| Compound | Space group | Case | Method | Calculated energy gap [eV] |
|---|---|---|---|---|
| ordered BeS0.5Se0.5 | I-42d | -2% biaxial strain in the (100) plane | HSE06 hybrid DFT | 3.48 |
| CuAl2S3I | Cm | +4.5% uniaxial strain along [100], other dimensions held | GGA-PBEsol | 1.38 |
| FeNi3 | I4/mmm | - | PBEsol+SOC | 0.00 |
| tungsten vanadium oxide WVO4 | I4_1md | - | TASK | 0.00 |
| C4H12F4O2Se2Sn2 | P-1 | at 4 GPa | rVV10 | 3.47 |
| Mg2Sn2P3As | C2 | - | SCAN0 | 2.82 |
| Ti2VS2Se4 | P3m1 | - | r2SCAN meta-GGA | 0.00 |
| C6H6N2O2S | P-1 | - | DFT-LDA | 2.65 |
| NbSnS3Se | P3m1 | on the lattice of NbPtS3Se | PBEsol+DMFT | 0.00 |
| potassium lithium zinc oxide KLiZn3O4 | Cm | +0.5% biaxial strain in the (001) plane | HSE06 hybrid DFT | 3.33 |
| PbCd3S2Se2 | R3m | - | TASK | 2.45 |
| C6H8N2O2 | P2_1/c | +1.2% biaxial strain in the (001) plane | optB88-vdW | 2.16 |
| Mg5Pd4Pt | P4/mmm | +3.38% shear strain between [100] and [001] | HSE06 hybrid DFT | 0.00 |
| Nb5TiC3N3 | P3m1 | - | r2SCAN meta-GGA | 0.00 |
| BaAl2GeO6 | R-3 | - | HSE06 hybrid DFT | 5.64 |
| K4Na2SbBi | P-6m2 | -1.2% uniaxial strain along [1-100] | PBE0 | 1.21 |